DFT results

interstitial In near the a-HfO2/a-InGaZn4O7 interface (4.4 Å into the amorphous InGaZn4O7 from interface 1, bonded to 5 O at charge +3) was studied in r2SCAN (remark: one site in one model; shallow levels aren't counted; includes a wider rearrangement of the stack; the defect moves or rebonds away from this site), where its charge state stable throughout the band gap of amorphous InGaZn4O7 equals 3 e.
The band of the antisymmetric C-H stretch of CH3 bonded to N (4 modes per cell) at the reacting site before the step SiMe3* → SiMe2* + Me* (earlier: SiMe3(NMe2) dissociates at its bond to NMe2) on clean Al(111) surface (cell covering 1.1 square nanometres) was studied in r²SCAN+rVV10, where its average length of the bonds undergoing the stretching vibration equals 1.096 Å and its k∥ (Cartesian, interatomic, along the bond) equals 28.8 eV/Å².